According to DFT-r2SCAN, tetragonal Zr2N in I41/amd, #141 (+4.5% equibiaxial strain in (001)) has a DOS within ~0.2 eV of EF of 0.548 states/eV per atom, an E_strain of 63.52 meV/atom and an average in-plane stress (tensile positive) of 12.13 GPa.
At the DFT-PBEsol level, V2Pb in I4/mmm shows a DOS within ~0.2 eV of EF of 0.684 states/eV per atom, a ⟨vF⟩ of 2.998 10⁵ m/s, a Voigt–Reuss–Hill shear modulus of 69.76 GPa, a VRH Young's modulus of 179.9 GPa, a C11 of 234.6 GPa and a C12 of 120.1 GPa.
At the DFT-PBEsol level, trigonal RhPtNiAl3 in P3m1, #156 (-3% equibiaxial strain in (0001)) shows a DOS within ~0.2 eV of EF of 0.505 states/eV per atom, a direction-averaged Drude plasma frequency of 6.165 eV, a ħω_p,ab of 6.115 eV, a ħω_p,c of 6.263 eV, an orientation-averaged ρλ product of 8.904 10⁻¹⁶ Ω m² and an ab-plane ρ × λ of 9.217 10⁻¹⁶ Ω m².
According to DFT-PBEsol, SnGe3C2 in P3m1 (at 2.5 GPa) has a DOS within ~0.2 eV of EF of 0.166 states/eV per atom.
According to DFT-r2SCAN, NiInSn in Ima2 (on the lattice of AgInSn) has a DOS within ~0.2 eV of EF of 0.690 states/eV per atom.
At the DFT-HSE06 level, hexagonal AuNiO2 in P63/mmc, #194 (at the lattice parameters of AuRhO2) shows a DOS within ~0.2 eV of EF of 0.312 states/eV per atom, a spin polarisation near the Fermi level of 87.57 % and a largest atomic spin magnetic moment of 1.517 Bohr magnetons.
At the DFT-r2SCAN level, tetragonal TaPt in P4/mmm, #123 shows a DOS within ~0.2 eV of EF of 0.510 states/eV per atom, a ⟨vF⟩ of 6.648 10⁵ m/s, a direction-averaged Drude plasma frequency of 6.574 eV, a ħω_p,ab of 6.739 eV, a ħω_p,c of 6.232 eV and an orientation-averaged ρλ product of 8.824 10⁻¹⁶ Ω m².
At the DFT (LDA) level, B2 cobalt monoaluminide in Pm-3m, #221 (+1.2% shear, axes [110] and [001]) shows a DOS within ~0.2 eV of EF of 0.506 states/eV per atom, a ⟨vF⟩ of 3.093 10⁵ m/s, an E_strain of 0.804 meV/atom and a shearing stress (τ) of 1.965 GPa.
According to DFT (LDA), KMnSe2 in I-4m2 has a DOS within ~0.2 eV of EF of 0.396 states/eV per atom, a ⟨vF⟩ of 3.472 10⁵ m/s, a spin polarisation near the Fermi level of 94.68 % and a largest atomic spin magnetic moment of 3.649 Bohr magnetons.
At the DFT-HSE06 level, tetragonal NbRuNiAl in I-4m2, #119 shows a DOS within ~0.2 eV of EF of 0.109 states/eV per atom.
According to DFT-HSE06, rhombohedral Hf2SnN in R-3m, #166 has a DOS within ~0.2 eV of EF of 0.430 states/eV per atom and a ⟨vF⟩ of 6.726 10⁵ m/s.
According to DFT-PBEsol, hexagonal titanium monoaluminide in P63/mmc, #194 has a DOS within ~0.2 eV of EF of 1.129 states/eV per atom and a ⟨vF⟩ of 3.181 10⁵ m/s.
At the DFT-HSE06 level, La3AuCu2 in P4/mmm (remark: doubtful) shows a DOS within ~0.2 eV of EF of 0.705 states/eV per atom.
According to r²SCAN+SOC, orthorhombic Sc2ZrAgCu2Al3 in Amm2, #38 has a DOS within ~0.2 eV of EF of 0.611 states/eV per atom.
According to DFT-r2SCAN, CaAl2GaSi in I4mm (on the lattice of BaAl2GaSi) has a DOS within ~0.2 eV of EF of 0.419 states/eV per atom.
According to DFT-PBEsol, monoclinic W5Nb4 in C2/m, #12 has a DOS within ~0.2 eV of EF of 0.532 states/eV per atom, a Voigt–Reuss–Hill shear modulus of 99.79 GPa, a VRH Young's modulus of 264.9 GPa, a ν_VRH of 0.328, an isotropic aggregate VP of 5.173 km/s and a vt (polycrystal) of 2.620 km/s.